Calculated properties

r2SCAN with half a core hole predicts that an O atom (neighbours Ga at 1.88 Å (which has 4 O), In at 2.12 Å (5 O), In at 2.24 Å (6 O), In at 2.65 Å (6 O)) in amorphous oxide with a metal composition of In:Ga:Zn = 2:1:1 (non-defective cell, melt-quench realization 6, spectrum broadened by 1 eV, photon energies calibrated using the experimental ZnO peak) (remark: such values missed their lab check; a learned potential made the glass) has an onset of the O K-edge absorption (where the cross-section reaches 0.25 Mb) of 531.48 eV, a centroid of the O K-edge absorption (over 528 to 548 eV) of 538.55 eV, a peak energy of the O K-edge absorption (1st of 4 peaks) of 534.7 eV, a peak energy of the O K-edge absorption (2nd of 4 peaks) of 538.2 eV, a peak energy of the O K-edge absorption (3rd of 4 peaks) of 542.9 eV and a peak energy of the O K-edge absorption (4th of 4 peaks) of 546.4 eV.
LAK with a full core hole on r2SCAN geometries predicts that an O atom (neighbours In at 2.08 Å (which has 5 O), In at 2.12 Å (5 O), In at 2.15 Å (6 O); 3.88 Å from the defect) at an O vacancy (charge 0; the missing O was bonded to 3 In; nearest metals In at 1.6 Å, In at 1.7 Å, In at 2.0 Å and In at 3.8 Å) in a-In-Zn-O (cation ratio In:Zn = 5:1) (1 eV line broadening, absolute energy scale set by the measured peak of ZnO) (remark: such values missed their lab check; a learned potential made the glass) has an onset of the O K-edge absorption (where the cross-section reaches 0.25 Mb) of 531.19 eV, a centroid of the O K-edge absorption (over 528 to 548 eV) of 538.56 eV, a peak energy of the O K-edge absorption (1st of 4 peaks) of 532.6 eV, a peak energy of the O K-edge absorption (2nd of 4 peaks) of 535.0 eV, a peak energy of the O K-edge absorption (3rd of 4 peaks) of 537.0 eV and a peak energy of the O K-edge absorption (4th of 4 peaks) of 543.9 eV.